Computed values

Q: What does DD-PBE0 on HSE06 geometries give for Os on In's site in bixbyite In2O3 [Ia-3] (charge +1, spin 1, on the In site with 6 O at a mean 2.18 Å, about Ci symmetry, nucleus: In with 6 O at 2.12 to 2.29 Å, 3.36 Å from the atom with the most spin, mean of 2 alike)?
A: The quadrupole coupling eQVzz/h of ¹¹⁵In is 163 MHz and the net spin on the atom (in its Voronoi cell) is 0.012 electrons.